Pd3RuPt2Si3 (space group Amm2, no. 38) / PBE (remark: doubtful: it includes the strain energy of another functional's geometry) / energy of mixing ΔE_mix (reference states: PdRuSi and PdPtSi, both in space group P-62m) -8.110 meV/atom
Pd3Ru2PtSi3 (space group Amm2) / PBE (remark: doubtful: it includes the strain energy of another functional's geometry) / energy of mixing ΔE_mix (reference states: PdRuSi and PdPtSi, both in space group P-62m) -14.54 meV/atom